Computed values

Formula & Space group & System & Method & Remark & Result \\
\hline
the reaction CF3C(O)2CHC(CF3)O* + O* → CF3C(O)2CC(CF3)O* + OH* on Ir(100) & - & - & harmonic transition-state theory on rev-vdW-DF2 & this method missed its lab check on barriers & log10 of the forward rate constant in s⁻¹ (200 °C, per site at unit coverages) 2.9; log10 of the forward rate constant in s⁻¹ (300 °C, per site at unit coverages) 4.7; log10 of the forward rate constant in s⁻¹ (400 °C, per site at unit coverages) 6.0; log10 of the backward rate constant in s⁻¹ (300 °C, per site at unit coverages) 2.8 \\
adsorbate-free RuAl(110) & - & ordered monolayer of the carboxylic acid C9H18O2 (R-COOH → RCOO* + ½ H2, R = octyl), coverage 5.32 molecules nm⁻², 2 per surface cell & rev-vdW-DF2 & this kind of calculation missed its lab check; r2SCAN+rVV10's magnetism here may be an artefact & monolayer thickness (from the uncoated surface's top atom to the molecules', not counting H) 11.5 Å \\
wet-etch step in which aqueous OH⁻ breaks the Hf-O bond of the HfO2 cluster model Hf(OH)F2-OHf(OH)3 & - & hydrolysis in 1 M etchant with 3 extra explicit solvent waters & ωB97M-V/SMD//B3LYP-D4 & this method missed its lab check; the change with temperature is unreliable; the metal has fewer neighbors than in many solids, so may react far more easily than its film; the metal may hold too few waters; ωB97M-V's barriers on metals are below measured ones; forms with a further bridge, which can be much lower, were left out & Gibbs energy barrier at 80 °C (largest rise from the reactants or any minimum reached first) 65.8 kJ/mol; log10 of the Eyring rate per bond in s⁻¹ (80 °C, 1 mol/L of etchant) 3.1 \\
hafnium zirconium oxide (HfZrO4) & Pc, monoclinic & complex formed by Al on the Zr site and W on the Hf site, polar orthorhombic phase, Hf and Zr in alternate (001) planes, charge -3, spin 1, about C1 symmetry, nucleus: Zr with 7 O at 2.06 to 2.45 Å and 1 W at 2.77 Å, 2.77 Å from the atom with the most spin & PBEsol on HSE06 geometries & not checked against measurements & quadrupole coupling eQVzz/h of ⁹¹Zr 30.7 MHz \\
an extra Ti atom in amorphous Al3O3N & - & charge 0, mean over cells & r²SCAN & not checked against measurements; a learned potential made the glass; charge or spin leaves the guest in some cells & barrier to migrate 10 Å from its lowest site 3.12 eV \\
interstitial O at the coincidence interface of B20 CoSi(001) with O-terminated α-quartz SiO2(0001) & - & most stable interstitial site, one solute atom per 1.54 nm², matched at 8:7 surface cells, rotated by 0°, SiO2 strained by 2.9% and 1.8% & r²SCAN & not checked against measurements; an idealized interface, with no sites tried inside the SiO2; the partner has distorted; r2SCAN probably overstates its magnetism; may not be fully relaxed; the host has moments that may be an artifact; the interface was relaxed in a higher electronic state & segregation energy from an interstitial site in bulk CoSi (negative if bound) -4.63 eV \\
vapor-phase conversion of TaH3(CH3O)2 and SiH4 into TaH4(CH3O) and SiH3OCH3 by exchange of ligands & - & - & PW6B95-D3(BJ)//ωB97X-D3(BJ) & not checked against measurements & reaction enthalpy at 298 K 128.2 kJ/mol \\
Rh(211) surface step N2H4(a) → NH2NH(a) + H(a) (1.7 MeCp/nm² preadsorbed) & - & supercell area of 1.78 nm² & RPBE//rev-vdW-DF2 & the layer has a lower arrangement that the search missed; any barrier to entering the layer is left out & energy of the transition state relative to the gas-phase reactant 0.06 eV \\